Computed values

## Mg$_{2}$Pt$_{3}$O$_{8}$ (space group No. 186)
DFT (PBEsol) results
CBM effective mass: 1.33 m_e

## W4S3Se5 (space group Pm), +3.6% shear strain between [010] and [001]
GFN1-xTB (tight binding) results
remark: doubtful
CBM effective mass: 0.65 m_e